GaSc2Zn2 in Cmmm was studied in DFT (r2SCAN), where its elastic modulus c44 equals 45.2 GPa, its elastic modulus c55 equals 54.7 GPa and its elastic modulus c66 equals 66.0 GPa. LaN2 in C2/c was studied in DFT (r2SCAN), where its elastic modulus c11 equals 208 GPa, its elastic modulus c12 equals 71.0 GPa, its elastic modulus c13 equals 74.4 GPa, its elastic modulus c22 equals 153 GPa, its elastic modulus c23 equals 85.5 GPa and its elastic modulus c33 equals 151 GPa. Within DFT (r2SCAN), Al4Sr3Zn in Pmmn is found to have an elastic modulus c44 of 10.3 GPa, an elastic modulus c55 of 33.3 GPa and an elastic modulus c66 of 21.0 GPa. Within r²SCAN+U, Al3CoO6 in R3 is found to have an elastic modulus c11 of 488 GPa, an elastic modulus c12 of 159 GPa, an elastic modulus c13 of 142 GPa, an elastic modulus c33 of 473 GPa, an elastic modulus c44 of 164 GPa and an elastic modulus c14 of 8.2 GPa. Cu4Si in I4/m was studied in DFT (r2SCAN), where its elastic modulus c16 equals -33.5 GPa. Within r²SCAN+U, Ca3O12Ti5 in C2/c is found to have an elastic modulus c46 of -1.8 GPa. Ge4Ni2SnY4 in C2/m was studied in DFT (r2SCAN), where its elastic modulus c46 equals 8.8 GPa. Within r²SCAN+U, NbO24P6Ti3V2 in R3 is found to have an elastic modulus c11 of 232 GPa, an elastic modulus c12 of 113 GPa, an elastic modulus c13 of 93.3 GPa, an elastic modulus c33 of 175 GPa, an elastic modulus c44 of 59.7 GPa and an elastic modulus c14 of -1.3 GPa. AlNi2Sc2 in Immm was studied in DFT (r2SCAN), where its elastic modulus c44 equals 17.7 GPa, its elastic modulus c55 equals 46.1 GPa and its elastic modulus c66 equals 73.4 GPa. K2C6O4Br2·2H2O in P2_1/c was studied in r²SCAN+rVV10, where its elastic modulus c46 equals -0.8 GPa. Ba2IrO6Ti in Fm-3m was studied in DFT (r2SCAN), where its elastic modulus c11 equals 314 GPa, its elastic modulus c12 equals 123 GPa and its elastic modulus c44 equals 101 GPa. BaLaCuRuO6 in P1 was studied in DFT (r2SCAN), where its elastic modulus c24 equals 13.4 GPa, its elastic modulus c25 equals 1.0 GPa, its elastic modulus c26 equals -7.3 GPa, its elastic modulus c34 equals 4.9 GPa, its elastic modulus c35 equals -3.8 GPa and its elastic modulus c36 equals -0.5 GPa. Within DFT (r2SCAN), AlNScZr2 in P4/mmm is found to have an elastic modulus c11 of 209 GPa, an elastic modulus c12 of 143 GPa, an elastic modulus c13 of 83.1 GPa, an elastic modulus c33 of 228 GPa, an elastic modulus c44 of 79.1 GPa and an elastic modulus c66 of 27.4 GPa. Cd2Te3Zn in Cc was studied in r²SCAN+rVV10, where its elastic modulus c44 equals 14.7 GPa, its elastic modulus c55 equals 14.4 GPa, its elastic modulus c66 equals 18.9 GPa, its elastic modulus c15 equals 6.5 GPa, its elastic modulus c25 equals -6.0 GPa and its elastic modulus c35 equals 0.2 GPa. C6H16O4SSn in P-1 was studied in r²SCAN+rVV10, where its elastic modulus c45 equals -0.7 GPa, its elastic modulus c46 equals 1.7 GPa and its elastic modulus c56 equals 0.0 GPa. Ti3Ta2Nb3 in Immm was studied in DFT (r2SCAN), where its elastic modulus c44 equals 10.2 GPa, its elastic modulus c55 equals 20.0 GPa and its elastic modulus c66 equals 31.7 GPa.